{"compound": "MgAg", "space_group": "Pm-3m", "system": "(110) surface, 4.6 Å film", "method": "LDA", "surface energy [J/m²]": 1.0}
{"compound": "CoAgCu3", "space_group": "Imm2", "system": "(010) surface, 7.3 Å film", "method": "EAM (force field)", "surface energy [J/m²]": 1.5}
{"compound": "fluorite-type Al2Cu(110) surface", "system": "10.2 Å thick", "method": "PBEsol", "remark": "doubtful: it includes the strain energy of another functional's geometry", "surface energy [J/m²]": 1.4}
{"compound": "LiSc2Ga2(100) surface", "space_group": "P4/mbm, tetragonal", "system": "13.7 Å thick", "method": "LDA", "remark": "doubtful: it includes the strain energy of another functional's geometry", "surface energy [J/m²]": 1.6}
{"compound": "HfPtSi", "space_group": "Pnma", "system": "(110) surface, 5.0 Å film", "method": "PBE", "remark": "doubtful: it includes the strain energy of another functional's geometry", "surface energy [J/m²]": 2.1}
{"compound": "Na2Se3(110) surface", "space_group": "Cmc2_1, orthorhombic", "system": "17.3 Å thick", "method": "PET-MAD-S 1.6 (machine-learned potential)", "surface energy [J/m²]": 0.2}
{"compound": "ordered Ga0.4Al0.6As(11-20) surface", "space_group": "R3m, rhombohedral", "system": "8.1 Å thick", "method": "rSCAN", "remark": "doubtful: it includes the strain energy of another functional's geometry", "surface energy [J/m²]": 0.8}
{"compound": "ordered NaTa0.5Nb0.5O3(11-20) surface", "space_group": "R-3, rhombohedral", "system": "5.5 Å thick", "method": "PET-OMat-S (machine-learned potential)", "surface energy [J/m²]": 0.7}
{"compound": "In2Bi(11-20) surface", "space_group": "P-6m2, hexagonal", "system": "10.9 Å thick", "method": "LDA", "remark": "doubtful: it includes the strain energy of another functional's geometry", "surface energy [J/m²]": 0.4}
{"compound": "CaC2-type LaC2(110) surface", "system": "5.5 Å thick", "method": "r2SCAN", "surface energy [J/m²]": 0.7}
{"compound": "ordered PtGe0.5Si0.5(100) surface", "space_group": "Pmn2_1, orthorhombic", "system": "7.3 Å thick", "method": "PBE", "surface energy [J/m²]": 1.2}
{"compound": "Li4CaMgSi2(11-20) surface", "space_group": "R3m, rhombohedral", "system": "6.7 Å thick", "method": "PET-OMat-S (machine-learned potential)", "surface energy [J/m²]": 0.7}
{"compound": "GeSi4C", "space_group": "P3m1", "system": "(11-20) surface, 3.6 Å film", "method": "PET-OMat-S (machine-learned potential)", "surface energy [J/m²]": 0.6}
{"compound": "HfTi2(100) surface", "space_group": "C2/m, monoclinic", "system": "4.8 Å thick", "method": "r2SCAN", "remark": "doubtful: it includes the strain energy of another functional's geometry", "surface energy [J/m²]": 1.8}
{"compound": "Ti", "space_group": "Fm-3m", "system": "(001) surface, 8.1 Å film", "expt.": "Ti (phase not stated): mean surface energy = 1.7 J/m² (high temperature, printed temperature unit doubtful)", "method": "MEAM (force field)", "surface energy [J/m²]": 2.5}
{"compound": "NiIn2(101) surface", "space_group": "I4/mcm, tetragonal", "system": "10.5 Å thick", "method": "RPBE", "remark": "doubtful: it includes the strain energy of another functional's geometry", "surface energy [J/m²]": 0.5}
{"compound": "BiSbSeTe2(010) surface", "space_group": "Cm, monoclinic", "system": "8.5 Å thick", "method": "PET-MAD-S 1.6 (machine-learned potential)", "surface energy [J/m²]": 0.3}
{"compound": "WMo2Si6(001) surface", "space_group": "C222, orthorhombic", "system": "13.2 Å thick", "method": "PBE", "remark": "doubtful: it includes the strain energy of another functional's geometry", "surface energy [J/m²]": 2.0}
{"compound": "zinc-blende InP(110) surface", "system": "8.4 Å thick", "expt.": "surface energy = 0.86 J/m² (single crystal, (110) face, indentation bend fracture)", "method": "SevenNet-l3i5 (machine-learned potential)", "surface energy [J/m²]": 0.6}
{"compound": "fcc Au(001) surface", "system": "22.4 Å thick", "expt.": "Au (Fm-3m): mean surface energy = 1.35 J/m²", "method": "EAM (force field)", "surface energy [J/m²]": 0.9}
{"compound": "Ta5NbC3N3", "space_group": "Amm2", "system": "(010) surface, 13.6 Å film", "method": "PBEsol", "surface energy [J/m²]": 3.6}
{"compound": "CoCu(100) surface", "space_group": "C2/m, monoclinic", "system": "4.1 Å thick", "method": "PBE", "surface energy [J/m²]": 1.7}
{"compound": "Ni2B(101) surface", "space_group": "I4/mcm, tetragonal", "system": "4.8 Å thick", "method": "PBEsol", "surface energy [J/m²]": 2.6}
{"compound": "LiLaBi2(100) surface", "space_group": "P4/nmm, tetragonal", "system": "9.1 Å thick", "method": "PBE", "remark": "doubtful: it includes the strain energy of another functional's geometry", "surface energy [J/m²]": 0.8}
{"compound": "phenacite-type Ge3N4(0001) surface", "system": "7.7 Å thick", "method": "PBEsol", "surface energy [J/m²]": 2.2}
{"compound": "Ga2Al2SiO8(001) surface", "space_group": "C2/m, monoclinic", "system": "7.5 Å thick", "method": "MACE-MPA-0+D3(BJ) (machine-learned potential)", "surface energy [J/m²]": 1.6}
{"compound": "GaAl2N3", "space_group": "Imm2", "system": "(010) surface, 9.4 Å film", "method": "MACE-MPA-0+D3(BJ) (machine-learned potential)", "surface energy [J/m²]": 2.6}
{"compound": "TiSiGe(100) surface", "space_group": "C2/m, monoclinic", "system": "13.7 Å thick", "method": "CHGNet 0.3.0 (machine-learned potential)", "surface energy [J/m²]": 0.8}
{"compound": "Hf2CN(110) surface", "space_group": "P4/mmm, tetragonal", "system": "9.1 Å thick", "method": "PBE", "remark": "doubtful: it includes the strain energy of another functional's geometry", "surface energy [J/m²]": 1.5}
{"compound": "bcc In(111) surface", "system": "7.7 Å thick", "expt.": "In (I4/mmm): mean surface energy = 0.63 J/m² (generally measured just below melting point)", "method": "WC", "remark": "doubtful: it includes the strain energy of another functional's geometry", "surface energy [J/m²]": 0.4}
{"compound": "ordered In0.5Al0.5P0.5As0.5(11-20) surface", "space_group": "P3m1, trigonal", "system": "6.1 Å thick", "method": "MACE-MPA-0 (machine-learned potential)", "surface energy [J/m²]": 0.5}
{"compound": "C16 Zr2Ni(101) surface", "system": "6.1 Å thick", "method": "MACE-MPA-0 (machine-learned potential)", "surface energy [J/m²]": 1.7}